Crystal; Space group; System; Theory; Remark; Result; observed
TcRb₂Br₂I₄; C2/m; (001)-oriented surface, 12.6 Å film; rVV10; -; electron work function 5.26 eV; -
GaNi₇As₂; I4/mmm; (100)-oriented surface, 3.6 Å film; r2SCAN meta-GGA; doubtful: the cells may differ in a second way, such as a distortion that only some of them made, so their differences needn't come from the stated change; D(E) averaged from about 0.2 eV below to about 0.2 eV above EF 0.920 states/eV per atom; -
Ga₃AlAu₂Cu₂Zr₄; Cmm2; -; DFT-LDA; doubtful: it includes the strain energy of another functional's geometry; ΔH_mix relative to Zr₄Au₄AlGa₃ (P4̄3m) and Zr₄Cu₄AlGa₃ (P4̄3m) 15.26 meV per atom; -
Hf₃Sc₂N₄; P3̄m1; -; r2SCAN+D3(BJ)-ATM+SOC; -; D(E) averaged from about 0.2 eV below to about 0.2 eV above EF 0.301 states/eV per atom; -
Mo7Ag; C2/m; neutral Mo-on-Ag antisite, 32-atom cell; r2SCAN+rVV10; -; D(E) averaged from about 0.4 eV below to about 0.4 eV above EF 0.639 states/eV per atom; -
Pt3TeS4Se; R3; sheet, 1 layer; r2SCAN+rVV10; doubtful; ionization potential 5.72 eV; -
AgAuSb; F4̄3m; neutral antisite antimony on the gold sublattice (Sb_Au), 24-atom cell, from the pure elements; r2SCAN+SOC; -; energy of formation 1.30 eV; -
ZnPd₆W; P4/mmm; neutral zinc vacancy (V_Zn), 32-atom cell, from the pure elements; r2SCAN meta-GGA; -; energy of formation 2.14 eV; -
Al₄Cu₂Ir₂Ru; I4̄m2; (100)-oriented surface, 6.1 Å film; DFT (PBEsol); -; D(E) averaged from about 0.2 eV below to about 0.2 eV above EF 0.597 states/eV per atom; -
GaNb₄C₂P; P6̄m2; neutral niobium self-interstitial (Nbᵢ), 32-atom cell; HSE06 hybrid DFT; -; D(E) averaged from about 0.4 eV below to about 0.4 eV above EF 0.274 states/eV per atom; -
HgCd₄Se₅; R3m; (112̄0)-oriented surface, 4.3 Å film; DFT (PBEsol); -; ionization potential 5.63 eV; -
AuPt₁₂Mg₃; P4/mmm; lithium atom occupying a magnesium lattice site (Li_Mg) (site 1 of 2), 1 in 6; MACE-MPA-0 (machine-learned potential); -; substitutional energy 0.84 eV; -
sodium antimony disulfide; -; film with its surfaces parallel to the (001) planes, about 11 Å thick, with Ag for the outermost Na; HSE06 hybrid DFT; -; theoretical minimum direct band gap 0.881 eV; -
IrCuZnGa; I-4m2; (100) surface, 7.6 Å film; HSE12; -; theoretical electronic band gap 0.00 eV; -
Pt₉TiSc₂; P4/mmm; neutral platinum vacancy (V_Pt) (site 2 of 4), 24-atom cell, from the pure elements; r2SCAN meta-GGA; -; energy of formation 1.82 eV; -
InIrNb; P6̄2m; -; DFT-LDA; -; theoretical electronic band gap 0.00 eV; -
GdVO4; I41/a; Cl substituting for O, 1 in 16; DFT (PBEsol); -; "total magnetic moment per cell 29 Bohr magnetons; largest single-site spin moment (m_max) 6.879 Bohr magnetons"; -
InAu₃; Pm3̄m; neutral nitrogen in an interstitial position (Nᵢ), 32-atom cell, Au-rich; OFR2; doubtful: it includes the strain energy of another functional's geometry; energy of formation 2.04 eV; -
La₂MgGe₂; P4/mbm; neutral lanthanum self-interstitial (Laᵢ), 30-atom cell; rev-vdW-DF2; -; D(E) averaged from about 0.4 eV below to about 0.4 eV above EF 0.473 states/eV per atom; -
HgCd₇S₇Se; Cm; neutral cadmium vacancy (V_Cd) (site 2 of 5), 32-atom cell, from the pure elements; MACE-MPA-0+D3(BJ) (machine-learned potential); -; energy of formation 2.87 eV; -
cubic boron arsenide; -; (110)-oriented surface, 16.9 Å film; HSE06@PBE; -; theoretical electronic band gap 1.06 eV; BAs (cubic, F-43m): band gap = 2.1 eV (single crystal, (110) face, approximate, interior of cleaved surface, p-type, possible tip-induced band bending, scanning tunnelling spectroscopy)
YSr₂SbO₆; R3̄; -; HSE06 hybrid DFT; -; "theoretical widest gap in the density of states around EF 5.716 eV; theoretical occupied-unoccupied gap 5.716 eV"; -
WNb₂HfN₂; P4mm; neutral antisite tungsten on the hafnium sublattice (W_Hf), 24-atom cell; DFT (PBEsol); -; D(E) averaged from about 0.4 eV below to about 0.4 eV above EF 0.578 states/eV per atom; -
Au₇Ni; Fm3̄m; -; WC; doubtful; D(E) averaged from about 0.4 eV below to about 0.4 eV above EF 0.515 states/eV per atom; -
C54 titanium disilicide; -; magnesium atom occupying a titanium lattice site (Mg_Ti), 1 in 12; DFT (PBEsol); -; D(E) averaged from about 0.4 eV below to about 0.4 eV above EF 0.384 states/eV per atom; -
AlCu₄Sc; F4̄3m; neutral antisite copper on the scandium sublattice (Cu_Sc), 24-atom cell, from the pure elements; HSE06 hybrid DFT; doubtful: it includes the strain energy of another functional's geometry; energy of formation 1.99 eV; -
indium bismuthide; P4/nmm; -; HSEsol; -; D(E) averaged from about 0.4 eV below to about 0.4 eV above EF 0.240 states/eV per atom; -
TaZr₂Ba₃O₉; P3̄m1; yttrium atom occupying a zirconium lattice site (Y_Zr), 1 in 4; HSE06 hybrid DFT; -; D(E) averaged from about 0.4 eV below to about 0.4 eV above EF 0.132 states/eV per atom; -
Ca6Mg2O; Fm-3m; -; HISS; -; D(E) averaged from about 0.2 eV below to about 0.2 eV above EF 0.507 states/eV per atom; -
Au₇K₄Ge₂; R3̄m; silicon atom occupying a germanium lattice site (Si_Ge), 1 in 4; BLYP; -; D(E) averaged from about 0.4 eV below to about 0.4 eV above EF 0.234 states/eV per atom; -
Sb₂SSe₂; R3̄m; nanosheet, 2 layers; DFT-LDA; -; ionization potential 5.53 eV; -
Ga2SnBi2; I4/mmm; Sb substituting for Bi, 1 in 10; MS-PBEl; doubtful: it includes the strain energy of another functional's geometry; substitutional energy 0.03 eV; -